Crystal  Space group  System  Functional  Remark  θD^el [K]  expt.
B2 AlRu  Pm-3m  -  PBEsol  -  531.2  -
MgTe (magnesium telluride)  Cmc21  -  PET-OMAD-S (machine-learned potential)  -  181.1  -
CdZnS2  P-4m2  -  PBEsol  -  274.8  -
MgZn2SSe2  I-4m2  -  PBEsol  -  276.0  -
WCo2Al  P4/mmm  -  PBEsol  -  516.0  -
Cd2BeSeTe2  I-4m2  -  PBEsol  -  207.4  -
ZrNi2Si2  Fmmm  -  PBEsol  -  518.1  -
CuAu-ordered GaAlN2  P-4m2  -  PBEsol  -  723.3  -
MgCuO2  P-4m2  -  PBEsol  -  454.7  -
LaRu3B2  P6/mmm  -  PBEsol  -  461.6  -
ScGaAl2N4  P4mm  -  PBEsol  -  916.2  -
Na  C2/m  -  PET-OMAD-S (machine-learned potential)  doubtful  164.1  Na (bcc, Im-3m): Debye temperature = 158 K
SrPb3Se4  Pm-3m  -  PBEsol  -  207.8  -
TiTaCN  P4/mmm  -  LDA  -  707.5  -
SiGe  P-6m2  +3.6% biaxial strain in the (0001) plane  PBEsol  -  426.7  -
M'-YTaO4  P2/c  -  PBEsol  -  451.8  -
AlB2-type tantalum diboride  P6/mmm  -  r2SCAN  -  654.1  Debye temperature = 545 K
TaWMo2  Fm-3m  -  PBEsol  -  386.9  -
Zn3CdO4  Pm-3m  -  PBEsol  -  438.3  -
Au (gold)  Fm-3m  -  LDA  -  165.2  Debye temperature = 175 K (Bloch-Grüneisen fit to resistivity)
In2AlSb3  I-4m2  -  PBEsol  -  218.1  -
wurtzite ZnS  P63mc  at 10 GPa  PBEsol  -  334.7  ZnS (phase not stated) at ambient pressure: Debye temperature = 315 K
rock-salt NbC  Fm-3m  -  PBEsol  -  768.9  Debye temperature = 742 K (from elastic constants, per gram-atom of alloy)
tetragonal strontium molybdate  -  -  PBEsol  -  363.4  Debye temperature = 252 K (scheelite, from elastic constants)
RbSnAs  P63mc  -  PBEsol  -  193.7  -
B4 magnesium sulfide  -  -  PBEsol  -  346.8  -
SrCd2As2  C2/m  -  PET-OMAD-S (machine-learned potential)  -  244.1  -
RuIrAgCu  P3m1  -  PBEsol  -  351.4  -
WVC2  P-3m1  -  r2SCAN  -  684.8  -
Li4H3I  Pm-3m  -  PET-OMAD-S (machine-learned potential)  -  365.6  -
Pb2TeS  P4/mmm  -  PBEsol  -  201.8  -
TaMo2  I4/mmm  -  r2SCAN  -  396.0  -